Calculated properties

HSE06 on r2SCAN geometries gives an O atom (bonded to 2 In, 1 Ga and 1 Zn; 2.96 Å from the defect) at an O vacancy with one H 3.9 Å away (charge -1; as H on metal; the missing O was bonded to 1 In and 2 Ga; the metals nearest to the vacant site are In at 1.4 Å, Ga at 1.7 Å, Zn at 2.2 Å, Ga at 2.8 Å and Zn at 3.6 Å) in amorphous mixed oxide of indium, gallium and zinc in the atomic proportions 1:2:1 (remark: such values missed their lab check; a learned potential made the glass; metals trap two of the electrons, and in HSE06 such forms are almost never as stable as charge +1; the sign means little, as η is near 1) an oxygen-17 quadrupolar coupling C_Q of -2.51 MHz.

PBEsol gives the band of the scissor of AsH2 bonded to Ge (one mode per cell) at the reacting site after the step AsH3(g) → AsH2* + H* (at the two atoms of one dimer (bare Ge and bare Ge)) on clean Si(001)-2×1, with its top two layers of Ge (2.4 nm² cell) (remark: not checked against measurements; the product may have lower forms; rough, from few k-points) an infrared intensity per cell, sum of the two in-plane polarizations of 39 km/mol.

PBEsol on HSE06 geometries predicts that a complex of Zr-site Al and O-site C in m-zirconium oxide (charge +2, spin 1/2, on the O site with 3 Zr at a mean 2.09 Å, about C1 symmetry, nucleus: Zr with 7 O at 2.08 to 2.30 Å, 3.21 Å from the atom with the most spin) (remark: the isotropic part is numerically unsure by about 3 MHz; the isotropic part lacks core polarization) has an isotropic component of the ⁹¹Zr hyperfine tensor of -23.7 MHz.

rev-vdW-DF2//r2SCAN+rVV10 gives the reaction Si(OCH3)* + CH3OH(g) → Si(OCH3)2* + H* (on O) at a top Si atom (originally bonded to 4 O) on amorphous SiO2 with 1.4 free OH per nm² (1.45 nm² cell) (remark: not checked against measurements; a state may be metastable; another Si also takes a fifth neighbour, which the equation doesn't show; one patch of a glass that a learned potential made; the site is in a strained three-membered ring; the surface is metastable, as it has a lower form) a ΔE_uptake of the ligand of -0.96 eV.

r2SCAN gives S on As's site at the As core of the Frank partial of vacancy type in GaAs in F-43m (Burgers vector 1/3⟨111⟩, line along ⟨110⟩, fault plane (111), lowest core structure found, one defect per 16.0 Å of line) (remark: not checked against measurements; includes the potential of a charged line, which depends on the cell) a +1/-1 charge-state transition energy at the dislocation core, referenced to the bulk valence band edge of 0.66 eV.

ωB97X-D3(BJ) predicts that the gas-phase protolysis Ta(CH3)3Cl2 + CH3CH2OH → Ta(CH3CH2O)(CH3)3Cl + HCl has a reaction entropy ΔS_r (298 K, 1 bar) of -11.0 J/(mol K) and a zero-point energy correction to the reaction enthalpy of -9.8 kJ/mol.

PBEsol (partly with r2SCAN force constants) + T-matrix predicts that Si-site Zr in β-trisilicon tetranitride (neutral) (remark: not checked against measurements; this method makes the pure crystal's conductivity far too high) has a lowest-lying phonon scattering resonance frequency, phase-shift derived, sharp or broad of 3.8 THz.

ωB97M-V/SMD//B3LYP-D4 with no outer waters predicts that [Mn(C2O4)(OH)(H2O)3]- (solvent: water) (octahedral, sextet, ligand bound by 2 carboxyl O; ligand, in any protonation state: oxalate) has a lowest Mn–O(carboxyl) Wiberg bond index of 0.15, a highest Wiberg bond index for coordination of the ligand's carboxyl oxygen to manganese of 0.17, a WBO(Mn–OH) of 0.32 and a Wiberg bond index (WBI) of the Mn–water bond of 0.12.